DFT results

With r2SCAN on PBEsol geometries, we obtain for randomly placed Al atoms on W sites in tungsten (W) (Im-3m, No. 229) (3.0 per 100 lattice sites) a density of states at the Fermi level of 0.38 states/(eV atom).
Calculations on a surface Si atom (bonded to C and 3 Si; 1.9 Å below the surface's top heavy atom; one of 9 alike) of fully CH3-functionalized Si(111), one CH3 per top-layer atom with PBEsol ΔSCF on r2SCAN+rVV10 geometries yield a core-level Si 2p3/2 binding energy (from the vacuum level, calibrated to one measured line) of 103.44 eV and a core-level Si 2p3/2 binding-energy shift (relative to the substrate's own line) of 0.24 eV.